Simulation summary

A Cr_Ta center in ditantalum pentoxide (Ta2O5) (space group Pmmn) (6.25% Cr substitution) was studied in HSE06 (remark: doubtful: differences from other cells or methods may come from unequal k-meshes, smearings or other settings), where its largest spin moment on one atom equals 0.998 μB.